DD-PBE0 on HSE06 geometries run on monoclinic ZrO2 (P21/c), zirconium-site lanthanum (La(Zr)), charge 0, spin 1/2, about C1 symmetry, nucleus: O with 2 Zr at 2.05 to 2.12 Å, 1 O at 2.10 Å and 1 La at 2.37 Å, with the most spin (remark: a lower, rearranged state exists) finished: ¹⁷O A_iso = -52.1 MHz, ¹⁷O anisotropic HFCC A_aniso (A∥ = A_iso + 2A_aniso) = -79.4 MHz, ¹⁷O nuclear quadrupole coupling e²Qq/h = -8.03 MHz, Voronoi spin population of the atom = 0.483 electrons
DD-PBE0 on HSE06 geometries run on m-HfO2, titanium–vacancy complex (Ti(Hf)–V(O)), charge +1, spin 1/2, on the O site with 3 Hf at a mean 2.08 Å, about C1 symmetry, nucleus: O with 2 Hf at 2.00 to 2.10 Å and 1 Ti at 2.11 Å, 2.11 Å from the atom with the most spin finished: ¹⁷O A_iso = 3.67 MHz, ¹⁷O anisotropic HFCC A_aniso (A∥ = A_iso + 2A_aniso) = -2.39 MHz, ¹⁷O nuclear quadrupole coupling e²Qq/h = 1.99 MHz, Voronoi spin population of the atom = 0.017 electrons
DFT-HSE06 run on zincite (ZnO), oxygen vacancy (V(O)), charge +1, spin 1/2, about C3v symmetry, nucleus: O with 4 Zn at 1.94 to 1.99 Å, 1.94 Å from the atom with the most spin, mean of 3 alike (remark: this charge is never the stable one) finished: ¹⁷O A_iso = -17.7 MHz, ¹⁷O anisotropic HFCC A_aniso (A∥ = A_iso + 2A_aniso) = -3.93 MHz, ¹⁷O nuclear quadrupole coupling e²Qq/h = -0.76 MHz, asymmetry parameter η = 0.41, Voronoi spin population of the atom = 0.025 electrons, s-projected spin magnetization within the atom's PAW sphere = 0.002 electrons
DFT-HSE06 run on α-Al2O3 (R-3c), N on O's site next to a vacancy of Al, charge -1, spin 1/2, about C1 symmetry, nucleus: O with 4 Al at 1.84 to 1.94 Å, 2.42 Å from the atom with the most spin finished: ¹⁷O A_iso = -11.5 MHz, ¹⁷O anisotropic HFCC A_aniso (A∥ = A_iso + 2A_aniso) = -4.76 MHz, ¹⁷O nuclear quadrupole coupling e²Qq/h = 2.02 MHz, asymmetry parameter η = 0.68, Voronoi spin population of the atom = 0.026 electrons, s-projected spin magnetization within the atom's PAW sphere = 0.002 electrons
PBEsol on HSE06 geometries run on Si2N2O (Cmc21), silicon-site zinc (Zn(Si)), charge 0, spin 1, about C1 symmetry, nucleus: O with 2 Si at 1.61 to 1.63 Å, 2.66 Å from the atom with the most spin finished: ¹⁷O A_iso = -5.19 MHz, ¹⁷O anisotropic HFCC A_aniso (A∥ = A_iso + 2A_aniso) = -2.32 MHz, ¹⁷O nuclear quadrupole coupling e²Qq/h = -4.63 MHz, Voronoi spin population of the atom = 0.028 electrons
r2SCAN on HSE06 geometries run on InGaZnO4 (P2/m), fluorine–lithium complex (F(O)–Li(Zn)), Ga and Zn ordered in rows, charge +1, spin 1/2, on the O site with 3 In and 1 Zn at a mean 2.12 Å, about Cs symmetry, nucleus: O with 2 Ga at 1.97 Å and 1 Li at 2.13 Å, with the most spin (remark: in a test radical the isotropic part was over 25% off the all-electron value) finished: ¹⁷O A_iso = -75.9 MHz, ¹⁷O anisotropic HFCC A_aniso (A∥ = A_iso + 2A_aniso) = -93.9 MHz
PBEsol on HSE06 geometries run on α-quartz SiO2 (P3221), B on Si's site next to C on O's site, charge 0, spin 1/2, about C1 symmetry, nucleus: O with 1 B at 1.35 Å and 1 Si at 1.61 Å, 2.46 Å from the atom with the most spin finished: ¹⁷O A_iso = -22.3 MHz, ¹⁷O anisotropic HFCC A_aniso (A∥ = A_iso + 2A_aniso) = -2.38 MHz, ¹⁷O nuclear quadrupole coupling e²Qq/h = -4.95 MHz, Voronoi spin population of the atom = 0.018 electrons
DD-PBE0 on HSE06 geometries run on hexagonal La2O3 (P-3m1), vacancy of O next to a vacancy of O, charge +1, spin 1/2, on the O site with 6 La at a mean 2.73 Å and the O site with 4 La at a mean 2.39 Å, about Cs symmetry, nucleus: O with 6 La at 2.59 to 2.82 Å, 2.59 Å from the atom with the most spin finished: ¹⁷O A_iso = -5.63 MHz, ¹⁷O anisotropic HFCC A_aniso (A∥ = A_iso + 2A_aniso) = -1.00 MHz, ¹⁷O nuclear quadrupole coupling e²Qq/h = 0.57 MHz, Voronoi spin population of the atom = 0.007 electrons
DD-PBE0 on HSE06 geometries run on HfZrO4 (Pc), hafnium-site copper (Cu(Hf)), polar orthorhombic phase, Hf and Zr in alternate (001) planes, charge +1, spin 2, about C1 symmetry, nucleus: O with 1 Cu at 1.95 Å, 1 Hf at 2.13 Å and 2 Zr at 2.15 to 2.28 Å, 1.95 Å from the atom with the most spin (remark: this charge is never the stable one; a lower, rearranged state exists) finished: ¹⁷O A_iso = -13.8 MHz, ¹⁷O anisotropic HFCC A_aniso (A∥ = A_iso + 2A_aniso) = -9.10 MHz, ¹⁷O nuclear quadrupole coupling e²Qq/h = -3.73 MHz, Voronoi spin population of the atom = 0.214 electrons
PBEsol on HSE06 geometries run on zircon-type HfSiO4, hafnium–oxygen divacancy (V(Hf)–V(O)), charge -3, spin 1/2, about Cs symmetry, nucleus: O with 1 Si at 1.63 Å and 2 Hf at 2.12 to 2.29 Å, 3.31 Å from the atom with the most spin, mean of 2 alike finished: ¹⁷O A_iso = -2.45 MHz, ¹⁷O anisotropic HFCC A_aniso (A∥ = A_iso + 2A_aniso) = -1.30 MHz, Voronoi spin population of the atom = 0.016 electrons
DD-PBE0 on HSE06 geometries run on rutile TiO2 (P42/mnm), interstitial H, charge 0, spin 1/2, about C1 symmetry, nucleus: O with 3 Ti at 1.88 to 1.98 Å, 1.98 Å from the atom with the most spin finished: ¹⁷O A_iso = 6.41 MHz, ¹⁷O anisotropic HFCC A_aniso (A∥ = A_iso + 2A_aniso) = -3.45 MHz, ¹⁷O nuclear quadrupole coupling e²Qq/h = 1.07 MHz, Voronoi spin population of the atom = 0.018 electrons
DD-PBE0 on HSE06 geometries run on β-Ga2O3, nitrogen–vacancy complex (N(O)–V(O)), charge 0, spin 1/2, on the O site with 3 Ga at a mean 1.91 Å and the O site with 4 Ga at a mean 2.01 Å, about Cs symmetry, nucleus: O with 3 Ga at 1.83 to 1.94 Å, 4.3 Å from the atom with the most spin (remark: this charge is never the stable one) finished: ¹⁷O A_iso = -8.51 MHz, ¹⁷O anisotropic HFCC A_aniso (A∥ = A_iso + 2A_aniso) = -0.47 MHz, ¹⁷O nuclear quadrupole coupling e²Qq/h = 5.25 MHz, Voronoi spin population of the atom = 0.004 electrons